Calculated properties

Formula	Case	Functional	Remark	co-adsorption energy of the two reactant molecules (negative if bound) [eV]	Relative energy of the separated products (separated reactants = 0) [eV]	Energy of reaction from infinitely separated reactants to surface-bound products prior to desorption [eV]
OH-terminated SiO₂(101) (α-cristobalite, single silanols, 4.9 OH nm⁻²)	etch step (*O)3Si(OH) + H2O(g) + NH3(g) → (*O)2Si(OH)2 + *OH + NH3(g) (H2O breaking the Si-O back bond, with NH3 as the proton's relay), 1.63 nm² supercell	HSE06-D3(BJ)//r2SCAN+rVV10 with a CCSD(T) cluster correction	not checked against measurements	-1.20	0.28	-0.27